With HSE06, we obtain for a (100)-oriented surface of PtAu [Cmmm, orthorhombic] (9.7 Å film) (remark: doubtful) a density of states within about 0.2 eV of the Fermi level of 0.415 states/eV per atom. With PBEsol, we obtain for RuNi3SiGe [Pm, monoclinic] an energy of formation of -0.46 eV/atom. With mTASK, we obtain for Nb2IrRh [P4/mmm, tetragonal] a density of states within about 0.4 eV of the Fermi level of 0.729 states/eV per atom. With PET-OMat-S (machine-learned potential), we obtain for neutral V_In (site 1 of 5) in MgIn12Sn3 [P4/mmm, tetragonal] (32-atom cell, from the pure elements) (remark: doubtful: it relaxed to a cell whose proportions differ from the given one's by over 8%) a defect formation energy of 0.29 eV. Calculations on Ga_Si in chalcopyrite zinc silicon diarsenide (1 in 8) with MACE-MPA-0 (machine-learned potential) yield a substitution energy of -0.12 eV. With r²SCAN, we obtain for Li4V4Os4Sn3Pb [P-43m, cubic] an energy of mixing from LiVOsSn and LiVOsPb in the F-43m structure of -0.154 meV/atom. Calculations on a (11-20)-oriented surface of Hf4AuGeN2 [P-6m2, hexagonal] (8.0 Å film) with HSE06 (remark: doubtful: it includes the strain energy of another functional's geometry) yield a surface energy of 1.85 J/m2. With MACE-MPA-0 (machine-learned potential), we obtain for B substituting for Zn in MgZnRhO4 [Imma] (1 in 4) a substitution energy of -1.89 eV. With HSE06, we obtain for a (11-20) film of YPd2Sb (about 11 Å thick (on the ordered crystal's own axes), with Ag for the outermost Pd) (remark: doubtful: this k-mesh is coarse for a metal) a work function of 4.23 eV. With vdW-DF2, we obtain for MgY2Rh4P3 [C222, orthorhombic] a density of states within about 0.4 eV of the Fermi level of 0.464 states/eV per atom. With PBEsol+D3(BJ), we obtain for KCuS [P6_3/mmc, hexagonal] a calculated widest gap near the Fermi level of 0.440 eV and a calculated gap between filled and empty levels of 0.440 eV. With r²SCAN, we obtain for Mo2Ru3Co3 [P-6m2, hexagonal] a density of states within about 0.4 eV of the Fermi level of 0.841 states/eV per atom.